Computed values

the (0001) Mo2Ni3Si Laves phase surface was studied in learned potential, on a structure that it relaxed and DFT didn't, where its adsorption energy of N by a learned potential, on a structure that it relaxed and DFT didn't equals -0.88 eV, its adsorption energy of O by a learned potential, on a structure that it relaxed and DFT didn't equals -0.82 eV and its adsorption energy of N less that of O by a learned potential, on a structure that it relaxed and DFT didn't equals -0.06 eV.